Computed values

compound  symmetry  case  functional  remark  result
antifluorite Na2S  -  under biaxial strain of +1.6% in the (001) plane  PET-OMat-S (machine-learned potential)  -  lowest ω_opt(Γ) (< 0 if imaginary) 170.5 1/cm
SrPbTi2O6  #44  uniaxial strain ∥ [001]: +3%  LDA+U  doubtful: it includes the strain energy of another functional's geometry  elastic strain energy 22.24 meV atom⁻¹